r2SCAN ΔSCF on r2SCAN+rVV10 geometries gives a C atom (in C9H21O3Ti; bonded to H, O and 2 C; one of 3 alike) of the adsorbed product of the step O-H* + Ti(OiPr)4 → O-Ti(OiPr)3* + iPrOH on hydroxylated monoclinic HfO2(-111), with 2.3 terminal OH, 2.3 bridging OH and 2.3 H2O per nm² (coverage 0.76 per nm²) (remark: its lab check passed, but had no case like this; the product may have lower forms) a core-level C 1s binding energy (from the vacuum level of the adsorbate-free surface, calibrated to one measured line) of 291.05 eV.